DFT results

We ran harmonic transition-state theory on optB88-vdW//rev-vdW-DF2 on the reaction Ru(C6H6)(tmm)* + O* → Ru(tmm)* + cyclo[CH(O)CHCHCHCHCH]* on Ru(0001) (tmm: trimethylenemethane) (remark: the same calculation in rev-vdW-DF2 missed its lab check on barriers; only an estimate, as no saddle converged) and found that its log10 of the forward rate constant in site⁻¹ s⁻¹ at 200 °C and unit coverages is -2.5, its log10 of the forward rate constant in site⁻¹ s⁻¹ at 300 °C and unit coverages is 0.0, its log10 of the forward rate constant in site⁻¹ s⁻¹ at 400 °C and unit coverages is 1.8 and its base-10 logarithm of the per-site reverse rate constant in s⁻¹ at 300 °C and unit coverages is -10.5.